Simulation summary

Within DFT (r2SCAN), RuRh in P-6m2 is found to have a mean Ru Bader volume of 13.6 Å³ and a mean Rh Bader volume of 13.7 Å³.
Rh3Cu2Sb in P-3m1 was studied in DFT (r2SCAN), where its mean Rh Bader volume equals 15.7 Å³, its mean Cu Bader volume equals 10.9 Å³ and its mean Sb Bader volume equals 15.1 Å³.
CrIr<sub>4</sub>Ga<sub>3</sub> in P4/mmm was studied in DFT (r2SCAN), where its mean Cr Bader volume equals 9.1 Å³, its mean Ir Bader volume equals 18.0 Å³ and its mean Ga Bader volume equals 9.8 Å³.
Within DFT (r2SCAN), Sr<sub>2</sub>Mo<sub>2</sub>N<sub>5</sub> in Pmm2 is found to have a mean Sr Bader volume of 17.0 Å³, a mean Mo Bader volume of 12.9 Å³ and a mean N Bader volume of 15.8 Å³.
Within r2SCAN+rVV10, ordered CoTe<sub>0.5</sub>Se<sub>1.5</sub> in C2/m is found to have a mean Co Bader volume of 10.6 Å³, a mean Te Bader volume of 25.5 Å³ and a mean Se Bader volume of 22.4 Å³.
V2MoCr8 in C2/m was studied in DFT (r2SCAN), where its mean V Bader volume equals 12.1 Å³, its mean Mo Bader volume equals 16.7 Å³ and its mean Cr Bader volume equals 13.0 Å³.
ZrSnS<sub>2</sub> in P6<sub>3</sub>/mmc was studied in DFT (r2SCAN), where its mean Zr Bader volume equals 13.5 Å³, its mean Sn Bader volume equals 30.5 Å³ and its mean S Bader volume equals 25.3 Å³.
Within r2SCAN+rVV10, monoclinic ZnBaTlBr₅ in C2/c is found to have a mean Tl Bader volume of 35.4 Å³, a mean Ba Bader volume of 28.6 Å³, a mean Zn Bader volume of 13.9 Å³ and a mean Br Bader volume of 43.0 Å³.
Within DFT (r2SCAN), double perovskite LiPr<sub>2</sub>OsO<sub>6</sub> is found to have a mean Li Bader volume of 2.9 Å³, a mean Pr Bader volume of 16.5 Å³, a mean Os Bader volume of 10.4 Å³ and a mean O Bader volume of 12.8 Å³.
Na<sub>2</sub>DyWO<sub>4</sub>(PO<sub>4</sub>) in Ibca was studied in DFT (r2SCAN), where its mean Na Bader volume equals 9.8 Å³, its mean Dy Bader volume equals 12.6 Å³, its mean W Bader volume equals 11.8 Å³, its mean P Bader volume equals 2.7 Å³ and its mean O Bader volume equals 17.4 Å³.
SnV2O6 in C2/m was studied in DFT (r2SCAN), where its mean Sn Bader volume equals 10.8 Å³, its mean V Bader volume equals 6.9 Å³ and its mean O Bader volume equals 12.6 Å³.
Within DFT (r2SCAN), Sr8Pd5Pt in I-4 is found to have a mean Sr Bader volume of 21.0 Å³, a mean Pd Bader volume of 39.8 Å³ and a mean Pt Bader volume of 41.2 Å³.
Sr3Rh4Sb4 in Immm was studied in DFT (r2SCAN), where its mean Sr Bader volume equals 19.1 Å³, its mean Rh Bader volume equals 24.5 Å³ and its mean Sb Bader volume equals 28.2 Å³.
C<sub>16</sub>H<sub>10</sub>CoN<sub>12</sub> in C2/m was studied in r2SCAN+rVV10, where its mean Co Bader volume equals 8.9 Å³, its mean C Bader volume equals 10.3 Å³, its mean N Bader volume equals 15.9 Å³ and its mean H Bader volume equals 5.7 Å³.
Within r2SCAN+rVV10, C<sub>5</sub>H<sub>5</sub>N<sub>3</sub>O<sub>4</sub> in P2<sub>1</sub>/c is found to have a mean C Bader volume of 7.2 Å³, a mean H Bader volume of 4.6 Å³, a mean O Bader volume of 15.8 Å³ and a mean N Bader volume of 10.3 Å³.
Within DFT (r2SCAN), Ni<sub>6</sub>AlGe in P4/mmm is found to have a mean Ni Bader volume of 11.8 Å³, a mean Al Bader volume of 5.0 Å³ and a mean Ge Bader volume of 12.3 Å³.
Within DFT (r2SCAN), rhombohedral SmFeN is found to have a mean Sm Bader volume of 16.9 Å³, a mean Fe Bader volume of 12.6 Å³ and a mean N Bader volume of 10.1 Å³.
SrPd<sub>3</sub>Al<sub>2</sub> in P6/mmm was studied in DFT (r2SCAN), where its mean Sr Bader volume equals 18.5 Å³, its mean Pd Bader volume equals 24.8 Å³ and its mean Al Bader volume equals 8.8 Å³.
Within DFT (r2SCAN), NiIrCu in Cmcm is found to have a mean Ni Bader volume of 10.2 Å³, a mean Ir Bader volume of 15.5 Å³ and a mean Cu Bader volume of 11.0 Å³.
Within r2SCAN+rVV10, C<sub>8</sub>H<sub>2</sub>O<sub>3</sub>Br<sub>2</sub> in P-1 is found to have a mean C Bader volume of 8.8 Å³, a mean H Bader volume of 5.5 Å³, a mean O Bader volume of 17.4 Å³ and a mean Br Bader volume of 33.6 Å³.
Within DFT (r2SCAN), YNi<sub>2</sub>Zn<sub>4</sub> in P4<sub>2</sub>/mnm is found to have a mean Y Bader volume of 15.4 Å³, a mean Ni Bader volume of 16.1 Å³ and a mean Zn Bader volume of 14.2 Å³.
SrPd2Zn2 in I4/mmm was studied in DFT (r2SCAN), where its mean Sr Bader volume equals 18.7 Å³, its mean Pd Bader volume equals 23.1 Å³ and its mean Zn Bader volume equals 16.8 Å³.
Within DFT (r2SCAN), BaAu<sub>2</sub>GaGe in P4/nmm is found to have a mean Ba Bader volume of 25.2 Å³, a mean Au Bader volume of 25.8 Å³, a mean Ga Bader volume of 17.3 Å³ and a mean Ge Bader volume of 19.4 Å³.
Within DFT (r2SCAN), La3As5O12 in I-43m is found to have a mean La Bader volume of 18.4 Å³, a mean As Bader volume of 19.4 Å³ and a mean O Bader volume of 14.4 Å³.